Calculated properties

hexagonal Ti4SnC3 (P63/mmc) was studied in r2SCAN, where its ρ equals 5.76 g cm⁻³, its decomposition energy ΔEd (compound minus competing phases) equals 1 meV per atom, its crystal binding energy relative to isolated atoms equals 6.51 eV atom⁻¹ and its density of states at the Fermi energy equals 0.33 per eV per atom. The (114) surface plane of tetragonal CaCdZn2O4 (I-42m) was studied in r2SCAN, where its surface energy equals 1.09 J/m2. Within r2SCAN, the (110) surface plane of cubic ZrNi4Zn (F-43m) (spin-paired calculation) is found to have a WF of 4.24 eV. rhombohedral NaNi2IO6 (R-3) was studied in r2SCAN+U, where its ρ equals 4.67 g cm⁻³ and its decomposition energy ΔEd (compound minus competing phases) equals -48 meV per atom. Within r2SCAN, beta-LaS2 is found to have a heat of formation of -2.15 eV atom⁻¹. Measurements on LaS2 (phase not stated) find a formation enthalpy of -656 kJ/mol (298 K). orthorhombic Mg2InSbN4 (Pmn21) was studied in r2SCAN's bands fitted to HSE06's (with spin-orbit coupling), where its HSE06+SOC band gap of the bands used equals 2.25 eV. Within r2SCAN, tetragonal Pt5Au4 (I4/mmm) is found to have a modulus of rigidity of 44 GPa and a tensile modulus of 124 GPa. Pb2PtO4 (P42/mbc) was studied in Boltzmann equation in r2SCAN (remark: relaxed again into space group Pbam), where its ratio of coherence conductivity κc to total lattice thermal conductivity κL at 300 K (BTE with the r2SCAN functional) equals 9.22 %, its maximum-to-minimum directional phonon thermal conductivity ratio at 300 K from the r²SCAN functional equals 2.63, its κ_lat along the lowest-conductivity axis (T = 300 K, r²SCAN) equals 1.46 W/(m K), its mean phonon Γ/ω (r2SCAN, 300 K) equals 2.6 % and its directionally averaged lattice thermal conductivity κL at 300 K from the r2SCAN phonon BTE equals 2.40 W/(m K).